Simulation summary

At the GGA-PBEsol level, ZnBeO2 in I-42d, no. 122 shows a hole conductivity effective mass (directional harmonic mean) of 1.023 mₑ.